Calculated properties

When Cd2SiGeP2Bi2 [C2] is calculated with HSE06 hybrid DFT, the E_mix (ref. CdGePBi and CdSiPBi, both I212121) is 0.333 meV per atom.